| compound | space group | method | result |
|---|---|---|---|
| orthorhombic RhScGe | #46 | r²SCAN | net spin moment 0.00 Bohr magnetons per atom |
| rhombohedral Mo3Nb2S8Cl2 | #160 | HSE06+D3 | V/N 17.1 A^3/atom |